Formula & System & Functional & Remark & Smallest bonded W–W distance [Å] & W-W bond length (max) [Å] & Tungsten–silicon bond distance to the adsorbate [Å] \\
\hline
pristine tungsten (110) substrate & surface W atom (bonded to 10 W, and to Si of the adsorbate; 0.1 Å above the adsorbate-free surface's top heavy atom; one of 2 alike) beside reacted SiCl4 (split into ClSi (on W) and 3 × Cl (on W)), surface coverage 0.88 nm⁻² & r2SCAN+rVV10 & other products may be lower & 2.69 & 3.24 & 2.80 \\